DFT results

[HSE] In2Al5As6P (R3m) (remark: doubtful: it includes the strain energy of another functional's geometry): formation energy from the elements = -0.54 eV/atom
[rSCAN] CoNiAl₂ (P4/mmm, #123): density of electronic states g(E) within roughly 0.2 eV on either side of the Fermi level = 0.249 states/eV per atom, ⟨vF⟩ = 8.063 10⁵ m/s, degree of spin polarisation around EF = 31.90 %, maximum local spin moment = 0.977 Bohr magnetons
[GGA-PBEsol] ordered Mg₀.₂₅Hg₀.₇₅Te (P4̄m2, #115): lowest zone-center optical phonon frequency (negative if imaginary) = 20.28 cm⁻¹
[r²SCAN] Ti₂VAl₂ (Amm2, #38): formation energy from the elements = -0.29 eV/atom
[GGA-PBEsol] GeSi₂ (P3̄m1, #164) (remark: without LO-TO splitting): maximum zone-center phonon frequency (no LO-TO splitting) = 487 cm⁻¹
[LDA (VWN)] Mg2Cu3As (R-3m): density of electronic states g(E) within roughly 0.2 eV on either side of the Fermi level = 0.268 states/eV per atom
[TM] CdZn2S2Se (Imm2): calculated band-gap energy = 1.33 eV
[mBEEF] TiSn2Se6 (R-3): density of electronic states g(E) within roughly 0.2 eV on either side of the Fermi level = 0.330 states/eV per atom
[GGA-PBEsol] SrZnIn₂Sn (I4mm, #107): atomic volume = 25.9 Å³/atom
[DFT-LDA] TaCoGe (F-43m): low-frequency dielectric constant = 28.7
[r²SCAN+rVV10] SnMo₂S₅Se (Cm, #8), -3% biaxial strain in the (001) plane: atomic volume = 20.0 Å³/atom
[r²SCAN] Hg5S4Te (R3m): formation energy from the elements = -0.19 eV/atom
[DFT-LDA] ZnGeS₂ (P3m1, #156): average electron effective mass = 0.31 m_e
[DFT-LDA] infinite-layer SrCuO2 (P4/mmm), -1.6% biaxial strain in the (001) plane: density of electronic states g(E) within roughly 0.2 eV on either side of the Fermi level = 0.162 states/eV per atom, ⟨vF⟩ = 7.180 10⁵ m/s, strain energy per atom = 8.522 meV/atom, average in-plane stress (tensile positive) = -7.047 GPa
[HSE] HfNiP (P-6m2), +2.4% biaxial strain in the (0001) plane: atomic volume = 14.7 Å³/atom
[WC] CeFe₂Si₂ (I4/mmm, #139): density of electronic states g(E) within roughly 0.2 eV on either side of the Fermi level = 1.076 states/eV per atom